DFT results

At the B3LYP level, Mg2AsI in P3m1 shows a theoretical widest DOS gap near the Fermi level E_F of 3.037 eV and a theoretical energy gap between occupied and unoccupied states of 3.037 eV.

According to HSE06 hybrid DFT, a neutral lead vacancy (V_{Pb}) in a sheet of PbGeS3 (20-atom cell) (remark: doubtful) has an electron affinity (EA) of 5.18 eV.

At the DFT (PBEsol) level, a CoNiGe2(010) slab in Pmc21 (11.7 Å film) shows a work function φ of 4.46 eV.

At the r2SCAN meta-GGA level, a neutral Cl vacancy in K2PdCl4 in P4/mmm (28-atom cell) shows a M_tot per cell of 0.999 μB and a highest spin moment of any atom of 0.677 μB.

At the SevenNet-l3i5 (machine-learned potential) level, B4PN3 in P-43m shows a G_H of 195.9 GPa, a VRH-averaged elastic modulus E of 499.5 GPa, a frequency of the highest optical mode at Γ in the computed cell of 1141 cm-1, a ΔH_mix relative to BN (F-43m) and BP (F-43m) of 421.1 meV/atom, a Poisson's ratio (Hill) of 0.275 and a Vickers hardness (empirical model) of 29.58 GPa.

According to PW91, a Cd3SeTe2(11-20) slab in P3m1 (6.7 Å film) (remark: doubtful: it includes the strain energy of another functional's geometry) has an E_surf of 0.21 J m⁻².

According to DFT (PBEsol), a Sr2AuC(001) slab in Cmcm (7.5 Å film) has an average nearest-neighbor distance of 2.672 Å, a geometric slab thickness excluding atomic radii of 5.186 Å and a shortest nearest-neighbor distance of 2.461 Å.

At the RPBE+U level, a neutral Mo vacancy (next to 3 S and 3 Te) in Mo2S3Te in P3m1 (24-atom cell) (remark: doubtful: the moment doesn't fit the electron count, so bands are partly filled on this k-mesh) shows a M_tot per cell of 0.751 μB and a highest spin moment of any atom of 0.102 μB.

At the MACE-MPA-0 (machine-learned potential) level, the (10-10) surface of Li3Al2GaO6 in P31m (4.6 Å film) shows an E_surf of 1.13 J m⁻².

At the DFT (PBE) level, Ti4Ru2C3N3 in Pm shows an atomic volume of 10.1 Å³ per atom.

According to DFT (PBE), a GeSiO4(010) slab in P21/c (8.7 Å film) has an electron affinity (EA) of 5.56 eV.

According to r2SCAN meta-GGA, HfW2ZrSi4 in Pm has a Hf–neighbour distance averaged over the 7 closest atoms of 2.708 Å.